First-principles data

magnesium cadmium scandium nitride MgCdScN [P2/m]
functional: r2SCAN meta-GGA
volume: 18.1 Å³/atom